First-principles data

- amorphous phase of InGaZnO<sub>4</sub> (270 K/ps quench), In atom (neighbours O at 2.10, 2.12, 2.15, 2.17 and 2.25 Å; H at 2.30 Å; nearest metal Zn at 3.07 Å; 2.28 Å from the defect) at an O vacancy holding one H (charge 0; as H on metal; the missing O was bonded to 2 In, 1 Ga and 1 Zn; nearest metals Ga at 1.8 Å, Zn at 2.0 Å, In at 2.3 Å, In at 3.6 Å and In at 3.7 Å): LAK on r2SCAN geometries (remark: a learned potential made the glass; this form is never the stable one in HSE06) net s spin on the atom (in its PAW sphere) 0.002 electrons, net p spin on the atom (in its PAW sphere) 0.001 electrons, net d spin on the atom (in its PAW sphere) 0.000 electrons
- amorphous In-Ga-Zn oxide (In:Ga:Zn = 1:1:2), In atom (neighbours O at 2.07, 2.11, 2.12, 2.14 and 2.53 Å; nearest metal Ga at 3.05 Å; 4.14 Å from the defect) at an O vacancy with one H 2.1 Å away (charge 0; as H on metal; the missing O was bonded to 1 In, 1 Ga and 2 Zn; the metals nearest to the vacant site are Zn at 1.6 Å, Zn at 1.9 Å, In at 2.2 Å, Ga at 3.0 Å and Ga at 3.5 Å): DFT (r2SCAN) (remark: a learned potential made the glass; it may ionize in a larger cell; this form is never the stable one in HSE06) net s spin on the atom (in its PAW sphere) 0.003 electrons, net p spin on the atom (in its PAW sphere) 0.002 electrons, net d spin on the atom (in its PAW sphere) 0.000 electrons